Calculated properties

a VN/AlGaN2(000-1) stack was studied in r²SCAN with HSE06 band edges (remark: this method failed its lab check), where its barrier height ΦBn equals 2.10 eV and its barrier height ΦBp equals 2.09 eV. a RuO2/SiGe(110) stack was studied in DFT-r2SCAN, where its interface energy equals -4.03 J/m2. Within dielectric-dependent PBE0, amorphous Al0.9Ti0.1O1.55 on monolayer WS2 (remark: a learned potential made the glass; this method failed its lab check) is found to have a calculated band-gap energy of the gate insulator of 6.972 eV. a Co2Si/β-Ga2O3(001) stack was studied in r²SCAN with HSE06 band edges (remark: this method failed its lab check), where its barrier height ΦBn equals 0.38 eV and its barrier height ΦBp equals 3.80 eV. a β′-TaRu(110)/triclinic Te3SeO8(001) junction was studied in r²SCAN+rVV10 (remark: this method failed a lab check: work of separation), where its work of separation per unit area equals 4.07 J/m2. Within DFT-r2SCAN, a Lu3Si5/AlN(0001) stack is found to have an interface energy of 1.36 J/m2. the a-Hf0.9Sc0.1O1.95/InSb heterojunction was studied in dielectric-dependent PBE0 (remark: a learned potential made the glass; this method failed its lab check), where its calculated band-gap energy of the gate insulator equals 6.061 eV. In0.625Al0.375P/AlP0.625Sb0.375 on GaAs(001) was studied in HSE06+SOC, where its Ec(AlP0.625Sb0.375) - Ec(In0.625Al0.375P) equals -0.242 eV, its Ev(In0.625Al0.375P) - Ev(AlP0.625Sb0.375) equals -0.645 eV, its calculated band gap of In0.625Al0.375P equals 2.185 eV and its calculated band gap of AlP0.625Sb0.375 equals 1.298 eV. a monoclinic BaBiO3(010)/orthorhombic RuSb2(110) junction was studied in r²SCAN+rVV10, where its work of separation per unit area equals 1.66 J/m2, its shortest interatomic distance across the interface equals 1.92 Å and its potential step due to the interface dipole equals 0.38 eV. R-3m Bi(0001) on P6322 BaAl2O4(0001) was studied in r²SCAN+rVV10, where its shortest interatomic distance across the interface equals 2.93 Å and its potential step due to the interface dipole equals -0.12 eV. Within r²SCAN+rVV10, a cubic CdTe(110)/monoclinic HgCdO2(100) junction is found to have a work of separation per unit area of 0.71 J/m2, a shortest interatomic distance across the interface of 2.28 Å and a potential step due to the interface dipole of 0.29 eV. Within HSE06+SOC, In0.75Al0.25P/In0.25Ga0.75As on In0.75Al0.25P(001) is found to have an Ec(In0.25Ga0.75As) - Ec(In0.75Al0.25P) of -0.517 eV, an Ev(In0.75Al0.25P) - Ev(In0.25Ga0.75As) of -0.603 eV, a calculated band gap of In0.75Al0.25P of 1.963 eV and a calculated band gap of In0.25Ga0.75As of 0.843 eV. Within r²SCAN+rVV10, an anti-ThCr2Si2-type Gd2BiO2(001)/ε-GaSe(0001) junction is found to have a shortest interatomic distance across the interface of 2.85 Å and a potential step due to the interface dipole of -0.39 eV. Within DFT-HSE06, sulfur occupying germanium or silicon sites at the interface of silicon grown on (001)-oriented Si0.75Ge0.25 (1.66×10¹⁴ per cm²) (remark: the alloy is an ordered stand-in) is found to have a substitutional impurity energy on the germanium site in the bulk region of Si0.75Ge0.25, referenced to the principal interface site of -0.01 eV, a relative energy ΔE at the substitutional Ge site in the third atomic layer of Si0.75Ge0.25 (main interface site taken as zero) of 0.00 eV, an energy at the Ge site in the second atomic layer of Si0.75Ge0.25 relative to the main interface site of 0.00 eV and a substitutional impurity energy in the bulk of the silicon, referenced to the principal interfacial site of 0.06 eV. Within r²SCAN+rVV10, a trigonal SiTe2(10-10)/zinc-blende ZnTe(110) junction (remark: this method failed a lab check: work of separation) is found to have a work of separation per unit area of 0.16 J/m2. Within r²SCAN+rVV10 with HSE06 band edges, trigonal BaMg2P2(0001) covered by rhombohedral LaCuO2(01-12) is found to have an Ev(LaCuO2) - Ev(BaMg2P2) of -1.76 eV and an Ec(LaCuO2) - Ec(BaMg2P2) of 0.30 eV. an Os/c-BN(110) stack was studied in DFT-r2SCAN, where its interface energy equals 4.94 J/m2. Within r²SCAN+rVV10, I-42d AgAlSe2(110) on I-42d AgInS2(110), fit 3 is found to have a work of separation per unit interface area of 0.61 J/m2, a shortest interatomic distance across the interface of 2.30 Å and an interface dipole barrier of 0.14 eV. Within r²SCAN+rVV10 with HSE06 band edges, the rhombohedral PdCoO2(0001)/monoclinic As2Te3(100) interface (remark: this method failed a lab check: a barrier's change between two metals on one substrate) is found to have a barrier height ΦBn of 0.36 eV and a barrier height ΦBp of 0.31 eV. a K/AlGaSb2(110) stack was studied in DFT-r2SCAN, where its interface energy equals -0.62 J/m2. Within DFT-HSE06, I-42d CuAlSe2(110) on P-4m2 Ga2AsP(112) [zincblende (110)], fit 2 (remark: not checked against measurements) is found to have an Ev(CuAlSe2) - Ev(Ga2AsP) of -0.38 eV and an Ec(CuAlSe2) - Ec(Ga2AsP) of 0.16 eV. Within DFT-r2SCAN, crystalline MoNbC2/a-HfO2, with 2 interfacial O atoms per nm² (remark: a learned potential made the glass) is found to have a metal work function after separation from the dielectric of 5.511 eV and a W_sep (unrelaxed) of 2.820 J/m2. crystalline Au/a-Al2O3, with 4.5 interfacial O atoms per nm² was studied in DFT-r2SCAN (remark: a learned potential made the glass; this method failed its lab check), where its effective work function (EWF) equals 6.757 eV. a TaN(11-20) [P-6m2]/rhombohedral AlF3(01-12) junction was studied in r²SCAN+rVV10 (remark: this method failed a lab check: work of separation), where its work of separation per unit area equals 1.07 J/m2.